Simulation summary

| Crystal | Space group | Functional | Remark | Result |
|---|---|---|---|---|
| GaSc4N5 | No. 82 | r2SCAN | - | CBM effective mass 1.90 m₀ |
| Mg2CdZnSe4 | No. 38 | r2SCAN+D3(BJ) | - | static ε_r 8.0 |
| Rb5Na3S4 | No. 6 | r2SCAN | - | formation enthalpy -1.21 eV per atom |
| Ga4SiGe3Te4 | No. 8 | optB86b-vdW | doubtful: it includes the strain energy of another functional's geometry | formation enthalpy -0.20 eV per atom |